Within DFT (PBE), MnPtSb(110) (F-43m) (8.7 Å thick film) is found to have a net moment of 1.34 μB per atom.

Within DFT (PBEsol), TiAu2(110) (I4/mmm) (12.1 Å thick film) is found to have a net moment of 0.00 μB per atom.

The (101) surface of SrCo2As2 (I4/mmm) (3.8 Å film) was studied in RPBE, where its net moment equals 0.40 μB per atom.

A-Gd2O3(0001) (17.9 Å thick film) was studied in WC, where its net moment equals 2.80 μB per atom.

Within DFT (PBE), the (11-20) surface of FePd (R-3m) (9.5 Å film) is found to have a net moment of 1.64 μB per atom.

Within DFT (PBE), a (110) film of NiPt (about 8 Å thick ({100} on the underlying cubic axes)) is found to have a net moment of 0.51 μB per atom.

LiCrSSe(11-20) (R3m) (5.4 Å thick film) was studied in AM05, where its net moment equals 0.75 μB per atom.

Within DFT (PBEsol), NiPtMn2 (I4/mmm) (remark: not the ground state) is found to have a net moment of 2.19 μB per atom.

TiMnIr2Br12 (C2) was studied in vdW-DF-cx, where its net moment equals 0.31 μB per atom.

Within DFT-LDA, a 2D form of HfVS4 (P2/m) (number of layers: 1) is found to have a net moment of 0.16 μB per atom.

Within rev-vdW-DF2, a sheet of MnOF (Pnma) (1 layer) is found to have a net moment of 1.33 μB per atom.

A 2D form of V2Cl2FBr3 was studied in rVV10, where its net moment equals 0.50 μB per atom.

CoCu3 (Pm-3m) was studied in PW91, where its net moment equals 0.30 μB per atom.

FeCo2(0001) (P-3m1) (12.3 Å thick film) was studied in DFT (PBE), where its net moment equals 1.96 μB per atom.

Within PBE+rVV10L, a (100) film of MnAlGe (about 10 Å thick) is found to have a net moment of 0.79 μB per atom.

Within DFT (PBEsol), CoFe(010) (Cmmm) (8.0 Å thick film) is found to have a net moment of 2.21 μB per atom.

CuNi3(111) (Pm-3m) (6.0 Å thick film) was studied in r2SCAN meta-GGA (remark: doubtful), where its net moment equals 0.55 μB per atom.

Within DFT (PBE), VNbO4 (F222) is found to have a net moment of 0.31 μB per atom.

Within DFT (PBEsol), the (10-10) surface of Cr3NiSb4 (P-3m1) (3.4 Å film) is found to have a net moment of 1.18 μB per atom.

CrTiCN (P4/mmm) was studied in DFT (PBE) (remark: not the ground state), where its net moment equals 0.56 μB per atom.

Within HSE06 hybrid DFT, α-Sr2VO4 (I4/mmm) is found to have a net moment of 0.14 μB per atom.

GeCr2SiTe6 (R3) was studied in PBE+D3(BJ), where its net moment equals 0.60 μB per atom.

Within DFT (PBE), CoPt2Ni3 (C2/m) is found to have a net moment of 0.76 μB per atom.

B20 MnSi(001) (8.9 Å thick film) was studied in r²SCAN+rVV10, where its net moment equals 1.05 μB per atom.